Calculated properties

rev-vdW-DF2 gives a bilayer of α-In2Se3-type Al2Se3 (fourfold side up) on α-In2Se3-type Al2Se3 (fourfold side down) in AbBcA BcAaB stacking (anion positions in capital letters, lowest atomic plane first) (remark: not checked against measurements) an absolute VBM position (referenced to the vacuum above) of -4.863 eV and an E_C − E_vac,top of -3.286 eV.